Q: What does AM05 give for Na₆SnWO₈ (space group P2) (remark: doubtful)?
A: The electron effective mass m* is 1.54 m_e.

Task: estimate the r2SCAN meta-GGA result for NaSc₂NbO₆ (space group P4mm) (remark: doubtful: it includes the strain energy of another functional's geometry).
Answer: E_form -3.07 eV per atom